Simulation summary

Task: estimate the r²SCAN on HSE06 geometries result for Li_{i} in quartz (SiO2) (P3221) (charge 0, spin 1/2, about C1 symmetry, nucleus: O with 2 Si at 1.62 to 1.71 Å, 1.71 Å from the atom with the most spin) (remark: this charge is never the stable one; its structure isn't quite that of the measured centre; in a test radical the isotropic part was over 25% off the all-electron value).
Answer: isotropic hyperfine interaction with the oxygen-17 nucleus -118 MHz and b(¹⁷O) in A∥ = a + 2b -22.7 MHz

Task: estimate the PBEsol on HSE06 geometries result for Co_{i} in m-HfO2 (charge +1, spin 1, about Ci symmetry, nucleus: O with 1 Co at 2.00 Å and 3 Hf at 2.09 to 2.17 Å, 2.0 Å from the atom with the most spin, mean of 2 alike).
Answer: isotropic hyperfine interaction with the oxygen-17 nucleus -12.6 MHz, b(¹⁷O) in A∥ = a + 2b -3.78 MHz, ¹⁷O C_Q -2.16 MHz and spin density integrated over the atom's Voronoi cell 0.047 electrons